Calculated properties

Sr2HfTiO6 (I4/m), (100) surface, t_film = 5.5 Å; DFT-LDA; mean nearest-neighbour distance: 1.989 angstrom; extent of the slab's atomic coordinates along the surface normal: 4.700 angstrom; minimum atomic pair distance r_min: 1.753 angstrom
Ag2CuIn (P3m1), (11-20) surface, t_film = 8.9 Å; GGA-PBEsol; mean nearest-neighbour distance: 2.609 angstrom; extent of the slab's atomic coordinates along the surface normal: 8.280 angstrom; minimum atomic pair distance r_min: 2.406 angstrom
2H-tin disulfide, nanosheet, 1 monolayer; PBE+D3(BJ); mean nearest-neighbour distance: 2.583 angstrom; thickness d from the bottommost to the topmost atom: 2.969 angstrom; cell parameter a: 3.662 angstrom
TaW, thin (100)-oriented layer, ~8 Å thick, outermost Ta replaced by Ti; GGA-PBEsol; mean nearest-neighbour distance: 2.663 angstrom; thickness d from the bottommost to the topmost atom: 6.229 angstrom; minimum distance d_min from a substitution site to any atom in the rest of the slab: 2.699 angstrom
ScTlS2 (P63/mmc), (11-20) surface, t_film = 9.5 Å; GGA-PBE; mean nearest-neighbour distance: 2.640 angstrom; extent of the slab's atomic coordinates along the surface normal: 9.152 angstrom; minimum atomic pair distance r_min: 2.434 angstrom
HfZrC2 (P4/mmm), (110) surface, t_film = 7.0 Å; GGA-PBEsol; mean nearest-neighbour distance: 2.264 angstrom; extent of the slab's atomic coordinates along the surface normal: 4.602 angstrom; minimum atomic pair distance r_min: 2.217 angstrom
HfSiO4 (hafnium silicate) (Cmmm), (010) surface, t_film = 13.0 Å; GGA-PBEsol; mean nearest-neighbour distance: 1.847 angstrom; extent of the slab's atomic coordinates along the surface normal: 12.34 angstrom; minimum atomic pair distance r_min: 1.741 angstrom
MgZn (Pmmn), (100) surface, t_film = 7.8 Å; GGA-PBE; mean nearest-neighbour distance: 2.766 angstrom; extent of the slab's atomic coordinates along the surface normal: 6.261 angstrom; minimum atomic pair distance r_min: 2.718 angstrom